CsBe<sub>2</sub>MnCl<sub>8</sub> [No. 2] by r²SCAN+U+rVV10 shifted to the HSE06 gap → computed absorption edge offset above E<sub>g</sub> 0.19 eV, E<sub>onset</sub> (direct absorption, α = 10/μm) 1.49 eV, absorption coefficient at 589 nm from direct transitions 8.2 per μm, ideal solar conversion efficiency of a 0.5 micron thick PV cell without phonon-assisted absorption 27.2 %
BaZnIn [No. 187] by DFT-r2SCAN → reflectivity at 450 nm 37 %, reflectivity at 550 nm 39 %, reflectivity at 633 nm 50 %, reflectivity at 650 nm 54 %
Fe<sub>2</sub>RhPt<sub>2</sub> [No. 12] by DFT-r2SCAN → shear modulus 72.0 GPa, Young's modulus 195 GPa, Poisson ratio 0.35, theoretical density 14.3 g cm⁻³, bulk modulus B 222 GPa, A^U 2.0
Rb<sub>2</sub>MnBr<sub>5</sub> [No. 107] by r²SCAN+U+rVV10 → NN Mn–Br separation 2.48 Å, NN Rb–Br separation 3.59 Å